Simulation summary

WMoRu3Co3 (Pm) by r2SCAN => ΔEf 0.04 eV atom⁻¹
elemental selenium (Se) (P3_121) by PBEsol => average electron effective mass 0.08 m0
lead titanium oxide (PbTiO3) (R3m), in the BaTiO3 lattice by PBE => mean distance to the closest neighbouring atom 1.990 angstrom, average distance from the Pb site to its 12 nearest neighbors 2.911 angstrom
hexagonal close-packed zinc metal, +2.25% biaxial strain parallel to (11-20), zero out-of-plane strain by SevenNet-l3i5 (machine-learned potential) (remark: without LO-TO splitting) => ω_max(Γ) 119 cm^-1 [measured: unstrained Zn (hcp, P63/mmc): highest zone-centre phonon = 4.57 THz (80 K, Γ3+ mode)]
carborundum (SiC) (P-6m2) by optB88-vdW (remark: doubtful: it includes the strain energy of another functional's geometry) => total energy with respect to the R3m structure 1479 meV/atom
Hf3Zr2S10, nanosheet by PBEsol => ionisation energy 6.32 eV
MnCo2Ge (Fm-3m), on the lattice of MnCo2Si by PBEsol (remark: doubtful) => magnetic moment 1.25 μ_B/atom [measured: unstrained MnCo2Ge (Fm-3m): saturation moment per atom = 1.27 μB (magnetisation measurement)]
orthorhombic lanthanum indium oxide (Pnma), -1% equibiaxial strain in (001) by PBE => largest In–ligand distance in the first coordination shell 2.200 angstrom, out-of-plane strain normal to (001) 0.982 %